First-principles data

compound, system, theory, remark, result
V_O + N near the interface of a-HfO2 on a-In3GaZn2O8, 0.5 Å into the amorphous In3GaZn2O8 from interface 1, HSE06 hybrid DFT, one site in one model; shallow levels aren't counted; the passivant doesn't stay bonded at the defect; includes a wider rearrangement of the stack; a more oxidized form may be more stable, thermodynamically stable charge state with E_F at the valence band maximum of amorphous In3GaZn2O8 5 e
interstitial O near the interface of amorphous Al2O3 on amorphous In3GaZn2O8, "2.3 Å into the amorphous Al2O3 from interface 1, bonded to 2 O at charge +2, bonded to 1 Al + 1 In + 1 Zn at charge -2", HISS, one site in one model; shallow levels aren't counted; the defect moves or rebonds away from this site; its depth differs with its charge, thermodynamically stable charge state with E_F at the valence band maximum of amorphous In3GaZn2O8 2 e; stable charge state at the CBM of amorphous In3GaZn2O8 -2 e